According to PBEsol, CuPdLa₂Si₄ (space group No. 38) (using the La₂NiCuSi₄ cell parameters) has a density of states N(E) averaged over approximately E_F ± 0.2 eV of 0.277 states/eV per atom.
According to MN12-SX, Al₅Pt (space group No. 164) has a density of states N(E) averaged over approximately E_F ± 0.2 eV of 0.319 states/eV per atom.
At the r2SCAN-L level, AlPt₅Ge (space group No. 123) shows a density of states N(E) averaged over approximately E_F ± 0.2 eV of 0.470 states/eV per atom.
According to MN15-L, Cr2B (space group I4/mcm) has a density of states N(E) averaged over approximately E_F ± 0.2 eV of 0.716 states/eV per atom.
According to PBEsol+SOC, CoRu₃Sc₂ (space group No. 166) has a density of states N(E) averaged over approximately E_F ± 0.2 eV of 0.917 states/eV per atom, a largest local spin magnetic moment μ_spin of 0.573 μ_B and a magnitude of the largest atomic orbital magnetic moment of 0.065 μ_B.
At the PBEsol level, Pd₃Zn (space group No. 194) shows a density of states N(E) averaged over approximately E_F ± 0.2 eV of 1.079 states/eV per atom.
According to WC, Ni₇Si (space group No. 225) has a density of states N(E) averaged over approximately E_F ± 0.2 eV of 1.319 states/eV per atom, a spin polarisation of the electronic states near the Fermi level of -57.25 % and a largest local spin magnetic moment μ_spin of 0.503 μ_B.
According to PBEsol, Ag₂Ni₇ (space group No. 189) has a density of states N(E) averaged over approximately E_F ± 0.2 eV of 1.761 states/eV per atom, a spin polarisation of the electronic states near the Fermi level of -80.15 %, a Voigt–Reuss–Hill shear modulus of 19.99 GPa, a VRH-averaged elastic modulus E of 57.80 GPa, a C11 of 217.1 GPa and a C12 of 206.9 GPa.
At the AM05 level, ScAgGa (space group P-6m2) shows a density of states N(E) averaged over approximately E_F ± 0.2 eV of 0.736 states/eV per atom and an average band velocity magnitude at E_F of 4.291 10⁵ m/s.
At the WC level, Co₂YAs₂ (space group No. 139) shows a density of states N(E) averaged over approximately E_F ± 0.2 eV of 0.465 states/eV per atom, a spin polarisation of the electronic states near the Fermi level of -7.91 %, a largest local spin magnetic moment μ_spin of 0.692 μ_B, a MAE per atom (> 0 for easy axis) of 0.079 meV per atom, a magnetocrystalline anisotropy energy per unit volume (positive values favor an easy axis) of 0.823 MJ/m³ and an element-resolved orbital moment for the most magnetic element of 0.049 μ_B.
At the SCAN+rVV10 level, Ti2Rh4Ni2B (space group I4/mmm) shows a density of states N(E) averaged over approximately E_F ± 0.2 eV of 0.641 states/eV per atom.
At the PBEsol+SOC level, PdY (space group No. 62) shows a density of states N(E) averaged over approximately E_F ± 0.2 eV of 0.633 states/eV per atom.
According to r2SCAN, A15 V₃Ge (under +1.8% shear between [110] and [001]) has a density of states N(E) averaged over approximately E_F ± 0.2 eV of 1.401 states/eV per atom, an E_strained − E_unstrained of 0.523 meV per atom and a shearing stress of 0.839 GPa.
At the LDA level, C11b PdTi₂ (under +2.25% shear between [100] and [001]) shows a density of states N(E) averaged over approximately E_F ± 0.2 eV of 0.665 states/eV per atom and an average band velocity magnitude at E_F of 3.998 10⁵ m/s.
According to PBEsol, Cu₂Co₃Ho (space group No. 191) (remark: doubtful) has a density of states N(E) averaged over approximately E_F ± 0.2 eV of 1.422 states/eV per atom.
According to PBEsol, MnFe (space group Cmmm) (+2.4% biaxial strain in the (010) plane) (remark: doubtful) has a density of states N(E) averaged over approximately E_F ± 0.2 eV of 0.959 states/eV per atom, a largest local spin magnetic moment μ_spin of 1.524 μ_B, an E_strained − E_unstrained of 10.12 meV per atom, a mean in-plane stress σ_∥ (positive = tensile) of 6.281 GPa and a spin polarisation of the electronic states near the Fermi level of -9.26 %.